First-principles data

Q: What does r²SCAN+rVV10 give for PtS2Cl8 [P21/c]?
A: The m$_{e}$* at 5° from [101] is 1.6 m_e, the m$_{e}$* along b is 2.7 m_e and the electron m* at 24° relative to the a axis is 8.0 m_e.

Q: What does DFT (r2SCAN) give for RuTlCs$_{2}$OF$_{5}$ [I4mm]?
A: The electron effective mass along c is 19 m_e.

Q: What does r²SCAN+rVV10 give for C$_{5}$H$_{12}$N$_{2}$S [C2/c]?
A: The m$_{e}$* at 19° from [10$\bar{1}$] is 2.2 m_e, the m$_{e}$* at 19° from [101] is 3.2 m_e and the m$_{e}$* along b is 10 m_e.

Q: What does DFT (r2SCAN) give for BeAgTlF$_{4}$ [P2$_{1}$/m]?
A: The effective mass of electrons at an angle of 16° to the crystallographic c axis is 0.63 m_e, the effective mass of electrons at an angle of 16° to the normal of the (100) plane is 1.8 m_e and the m$_{e}$* along b is 3.4 m_e.